MgCoF₆ in P3̄1c by r²SCAN+U -> formation enthalpy -2.52 eV atom⁻¹
CuMnCl₄ in I4̄ by r²SCAN -> formation enthalpy -1.12 eV atom⁻¹
VP₂O₇ in Fdd2 by GGA-PBE -> formation enthalpy -2.18 eV atom⁻¹
CoWCl₅ in R3m by r²SCAN+U -> formation enthalpy -1.00 eV atom⁻¹
BaGd₂O₄ in Cmcm by GGA-PBE -> formation enthalpy -3.17 eV atom⁻¹
LiNiSn in F-43m by r²SCAN -> formation enthalpy -0.13 eV atom⁻¹
KNiVO₄ in Pna2₁ by r²SCAN -> formation enthalpy -2.10 eV atom⁻¹
Sc₂SeS₂ in Immm by r²SCAN -> formation enthalpy -2.11 eV atom⁻¹
CoMnF₆ in R3̄ by r²SCAN -> formation enthalpy -2.54 eV atom⁻¹
Mn₂OsIr₃Ga₂ in P4̄m2 by r²SCAN -> formation enthalpy -0.39 eV atom⁻¹
LiCuFe₂Te₄ in I4̄2m by r²SCAN -> formation enthalpy -0.28 eV atom⁻¹
HfFeSi in P-62m by r²SCAN -> formation enthalpy -0.67 eV atom⁻¹